Calculated properties

Formula & Space group & Case & Functional & Electron affinity [eV] \\
\hline
BiSiTe3 (0001) & P-31m & 3 Te termination above Si, from the bulk band edges & HSE & 4.0 \\